DFT results

According to DD-PBE0 on HSE06 geometries, the Fe_Ga-Be_Ga complex in GaN (charge -1, spin 5/2, about C1 symmetry, nucleus: Fe with 4 N at 1.95 to 1.99 Å, part of the defect and with the most spin) (remark: transition-metal guests' couplings missed their lab check; the orbital term is left out, and may be large) has an isotropic ⁵⁷Fe hyperfine coupling a of -14.2 MHz and an axial ⁵⁷Fe hyperfine coupling b (A∥ = a + 2b) of 0.07 MHz.